Crystal & System & Functional & Remark & Adsorption energy with surface reaction, referenced to the gas-phase molecule (exothermic negative) [eV] \\
\hline
Ti(NMe2)4 adsorbed on Si(100)-(2×1), with one F on each dimer atom & coverage 0.85 per nm², reacted: split into TiC6H18N3F (with F from the surface, unbound) and C2H6N (on Si), 1 Ti-N bond opened & r2SCAN+rVV10 & not checked against measurements; other products may be lower & -1.77 \\
SiHCl3/bixbyite-Y2O3(111) (clean surface) & coverage 0.52 per nm², reacted: split into SiHCl2 (on O) and Cl (on Y), 1 Si-Cl bond opened & rev-vdW-DF2//r2SCAN+rVV10 & not checked against measurements; other products may be lower & -3.61 \\
SiMe4 adsorbed on bare AlN(10-10) & coverage 1.08 per nm², reacted: split into SiC3H9 (on Al and N) and CH3 (on Al), 1 Si-C bond opened & ωB97M-V//r2SCAN+rVV10 & not checked against measurements; other products may be lower & -2.43 \\
CF3COOH on the bare RuO2(110) surface & coverage 0.85 per nm², reacted: split into C2O2F3 (on Ru) and H (on O), 1 O-H bond opened & vdW-DF2 & the same calculation in r2SCAN+rVV10 missed its lab check; other products may be lower & -2.40 \\
Zr(NMe2)4 adsorbed on hydroxylated monoclinic HfO2(-111), with 2.3 terminal OH and 2.3 bridging OH per nm² & coverage 0.76 per nm², reacted: split into ZrC6H18N3 (on Hf and O) and C2H7N (with H from the surface, unbound), 1 Zr-N bond opened & HSE06-D3//r2SCAN+rVV10 & not checked against measurements; other products may be lower & -4.34 \\
B2H6 precursor or reactant on an unpassivated β-Ga2O3(010) surface & coverage 0.73 per nm², reacted: split into B2H5 (on O) and H (on Ga), 1 B-H bond opened & ωB97M-V//r2SCAN+rVV10 & not checked against measurements; the surface is metastable, as it has a lower form; other products may be lower & -2.66 \\
(3-dimethylaminopropyl)dimethylindium adsorbed on bare amorphous InGaZnO4 & coverage 0.86 per nm², reacted: split into InC6H15N (on O) and CH3 (on In), 1 In-C bond opened & ωB97M-V//r2SCAN+rVV10 & not checked against measurements; one small patch, and a learned potential made the glass; other products may be lower & -2.73 \\
iPrOH adsorbed on bare Ti(0001) & coverage 0.84 per nm², reacted: split into C3H7O (on Ti) and H (on Ti), 1 O-H bond opened & rev-vdW-DF2 & the same calculation in r2SCAN+rVV10 missed its lab check; the program warned about an electronic state; other products may be lower & -3.82 \\
tBuCOOH adsorbed on bare TiN(100) & coverage 0.86 per nm², reacted: split into C5H9O2 (on Ti) and H (on Ti), 1 O-H bond opened & rev-vdW-DF2 & the same calculation in r2SCAN+rVV10 missed its lab check; other products may be lower & -2.10 \\
SiH3(NiPr2) adsorbed on the bare (111) facet of Ir & coverage 0.98 per nm², reacted: split into SiC6H14N (on Ir) and 3 × H (on Ir), 3 Si-H bonds opened & r2SCAN+rVV10 & this method missed its lab check; other products may be lower & -4.51 \\
acetic acid adsorbed on bare GaN(10-10) & coverage 1.01 per nm², reacted: split into C2H3O2 (on Ga) and H (on N), 1 O-H bond opened & HSE06-D3//r2SCAN+rVV10 & not checked against measurements; other products may be lower & -3.67 \\
acetic acid adsorbed on Si0.5Ge0.5(100)-(2×1), with one H on each dimer atom & coverage 0.82 per nm², reacted: C2H5O2 (with H from the surface, on Si) & RPBE-D3//r2SCAN+rVV10 & not checked against measurements; one random arrangement of the alloy; other products may be lower & -0.80 \\
adsorbed SiHCl3 on clean anatase-TiO2(101) & coverage 0.86 per nm², reacted: split into SiHCl2 (on O and Ti) and Cl (on Ti), 1 Si-Cl bond opened & rev-vdW-DF2//r2SCAN+rVV10 & not checked against measurements; other products may be lower & -1.46 \\
COS adsorbed on the bare (110) facet of W & coverage 0.88 per nm², reacted: split into CO (on W) and S (on W), 1 S-C bond opened & r2SCAN+rVV10 & this method missed its lab check; other products may be lower & -5.11 \\
GaMe3 adsorbed on bare Ru(0001) & coverage 0.99 per nm², reacted: split into GaCH3 (on Ru) and 2 × CH3 (on Ru), 2 Ga-C bonds opened & rev-vdW-DF2 & the same calculation in r2SCAN+rVV10 missed its lab check; other products may be lower & -3.29 \\
HBr adsorbed on bare RuAl(110) & coverage 1.00 per nm², reacted: split into Br (on Al and Ru) and H (on Ru), 1 Br-H bond opened & vdW-DF2 & the same calculation in r2SCAN+rVV10 missed its lab check; other products may be lower & -1.83 \\